crystal; system; theory; remark; transition level above valence band of 4H-SiC (+2/+1) [eV]; transition level above valence band of 4H-SiC (+1/0) [eV]
an O vacancy with added 2 H near the interface of SiO2 on the polar faces of 4H-SiC; 2.6 Å into the amorphous SiO2 from interface 1, the Si face, (0001), of 4H-SiC against SiO2; TASK; "one site in one model; a metastable level in HSE06; includes a wider rearrangement of the stack; its rebonding leaves an atom further out short of a bond; the same calculation in HSE06 missed its lab check"; 0.81; 0.33